{"compound": "chalcopyrite zinc germanium arsenide(110)", "system": "terminated by ZnGeAs₂ over ZnGeAs₂", "method": "DFT-r2SCAN", "surface energy per unit area [J m-2]": 0.71}
{"compound": "AlMoO₄(311)", "space_group": "Cmmm, no. 65", "system": "terminated by O over O and AlMo", "method": "r2SCAN+U", "surface energy per unit area [J m-2]": 1.21}
{"compound": "U₂N₂Se(10-10)", "space_group": "P-3m1, no. 164", "system": "terminated by half a plane of Se over UN", "method": "DFT-r2SCAN", "surface energy per unit area [J m-2]": 1.27}
{"compound": "Pb₂PdBr₆(111)", "space_group": "P2₁/c, no. 14", "system": "terminated by Br over Br and Br", "method": "r2SCAN+rVV10", "surface energy per unit area [J m-2]": 0.23}